DFT results

Gd5Ir2 (space group C2/c), (001) surface, ending in GdIr over Gd; r2SCAN; Gd surface-atom displacement along the outward normal, referenced to the slab center: -0.14 angstrom; Ir surface-atom displacement along the outward normal, referenced to the slab center: -0.30 angstrom